Computed values

Task: estimate the PBEsol ΔSCF on r2SCAN+rVV10 geometries result for an O atom (in C2H6HfO2; bonded to C and Hf; accepting an H bond from O; one of 2 alike) of the adsorbed product of the step O-H* + O-Hf(OMe)3* → (O)2Hf(OMe)2* + MeOH (earlier: Hf(OMe)4 monomer binds at O-H and loses OMe as MeOH) on a-SiO2 (4.1 OH/nm²) (surface coverage 0.69 nm⁻²) (remark: its lab check passed, but had no case like this; one small patch, and a learned potential made the glass; the surface is metastable, as it has a lower form; the product may have lower forms).
Answer: core-level O 1s binding energy (from the vacuum level of the adsorbate-free surface, calibrated to one measured line) 537.58 eV and core-level O 1s binding-energy shift (relative to the substrate's own line) -0.58 eV

Task: estimate the PBEsol ΔSCF on r2SCAN+rVV10 geometries result for a surface O atom (bonded to 3 Hf, and to Ru of the adsorbate; 1.4 Å below the adsorbate-free surface's top heavy atom; one of 2 alike) beside the adsorbed product of the step O-H* + RuCp2 → O-Ru(C5H5)* + CpH on hydroxylated monoclinic HfO2(-111), with 2.3 terminal OH and 2.3 bridging OH per nm² (coverage 0.76 per nm²) (remark: its lab check passed, but had no case like this; the product may have lower forms).
Answer: core-level O 1s binding energy (from the vacuum level of the adsorbate-free surface, calibrated to one measured line) 535.32 eV and core-level O 1s binding-energy shift (relative to the substrate's own line) -0.02 eV